a •Ge≡Si3 dangling-bond center close to the SiO2/relaxed Si0.75Ge0.25(001) interface (Si0.75Ge0.25 side of interface 2, d = 0.6 Å) was studied in TASK (remark: one site in one model; shallow levels aren't counted), where its thermodynamically stable charge state for EF at the Si0.75Ge0.25 valence band maximum equals 0.00 e and its thermodynamically stable charge state at EF = E_CBM in Si0.75Ge0.25 equals -1 e.